DFT results

Crystal & Space group & System & Theory & Result & expt. \\
\hline
4H-carborundum & - & +1.5% (0001) biaxial strain & TASK & hole mass (harmonic mean over directions) 0.489 m_e & unstrained SiC (4H, P63mc): hole mass = 1 m_e (density-of-states) \\
Pd3IrPt2Ge3 & Pm & -3% (010) biaxial strain & PET-OMat-S (machine-learned potential) & energy relative to the unstrained cell 15.60 meV/atom; mean in-plane stress, positive in tension -5.863 GPa & - \\